crystal & space group & method & strength of the strongest infrared line [km/mol per formula unit] & strength per volume of all the infrared lines [km/mol per Å³] & share of the strongest infrared line in the strength of all [%] & highest vibration at Γ, without the longitudinal shift [cm⁻¹] \\
\hline
CuGdKO3 & No. 12 & r²SCAN+U & 558 & 38.11 & 17 & 611 \\